Computed values

* CsNaSe [P4/nmm]: r2SCAN+rVV10 occupation n_5p per Cs atom 5.9, centroid of the occupied Cs 5p PDOS (E<sub>VBM</sub> = 0) -8.37 eV, occupation n_4p per Se atom 5.4, centroid of the occupied Se 4p PDOS (E<sub>VBM</sub> = 0) -0.61 eV
* Ba<sub>3</sub>MgPtO<sub>6</sub> [R-3c]: r2SCAN occupation n_5p per Ba atom 5.8, centroid of the occupied Ba 5p PDOS (E<sub>VBM</sub> = 0) -11.31 eV, occupation n_5d per Pt atom 7.7, centroid of the occupied Pt 5d PDOS (E<sub>VBM</sub> = 0) -3.47 eV, occupation n_2p per O atom 5.3, centroid of the occupied O 2p PDOS (E<sub>VBM</sub> = 0) -2.38 eV
* K<sub>2</sub>LaInI<sub>6</sub> [R3]: r2SCAN+rVV10 occupation n_3p per K atom 6.0, centroid of the occupied K 3p PDOS (E<sub>VBM</sub> = 0) -13.45 eV, occupation n_5d per La atom 1.7, occupation n_4f per La atom 0.2, centroid of the occupied La 4f PDOS (E<sub>VBM</sub> = 0) -1.48 eV, occupation n_5s per In atom 1.9
* Ti<sub>6</sub>Mn<sub>5</sub>Ga [Immm]: r2SCAN occupation n_4p per Ga atom 2.8, barycentre of the filled part of the Ga 4p band referenced to the Fermi energy -2.74 eV
* BaCu<sub>4</sub>O<sub>4</sub> [P4/nbm]: r2SCAN+U occupation n_5p per Ba atom 5.9, barycentre of the filled part of the Ba 5p band referenced to the Fermi energy -10.47 eV, occupation n_3d per Cu atom 9.5, barycentre of the filled part of the Cu 3d band referenced to the Fermi energy -3.34 eV, occupation n_2p per O atom 5.2, barycentre of the filled part of the O 2p band referenced to the Fermi energy -2.75 eV
* Ca<sub>2</sub>Zn<sub>3</sub>Ga<sub>2</sub> [C2/m]: r2SCAN occupation n_3d per Zn atom 10, barycentre of the filled part of the Zn 3d band referenced to the Fermi energy -7.54 eV, occupation n_4s per Ga atom 1.6, barycentre of the filled part of the Ga 4s band referenced to the Fermi energy -6.13 eV, occupation n_4p per Ga atom 3.3, barycentre of the filled part of the Ga 4p band referenced to the Fermi energy -2.28 eV
* Sc<sub>2</sub>PtSn [P2<sub>1</sub>/m]: r2SCAN occupation n_3d per Sc atom 1.8, barycentre of the filled part of the Sc 3d band referenced to the Fermi energy -2.32 eV, occupation n_5d per Pt atom 8.9, barycentre of the filled part of the Pt 5d band referenced to the Fermi energy -3.92 eV, occupation n_5s per Sn atom 1.5, barycentre of the filled part of the Sn 5s band referenced to the Fermi energy -7.90 eV
* Y<sub>2</sub>Nb<sub>3</sub>Si<sub>4</sub> [P2<sub>1</sub>/c]: r2SCAN occupation n_4d per Y atom 2.3, barycentre of the filled part of the Y 4d band referenced to the Fermi energy -2.30 eV, occupation n_4d per Nb atom 4.4, barycentre of the filled part of the Nb 4d band referenced to the Fermi energy -2.12 eV, occupation n_3p per Si atom 2.9, barycentre of the filled part of the Si 3p band referenced to the Fermi energy -2.98 eV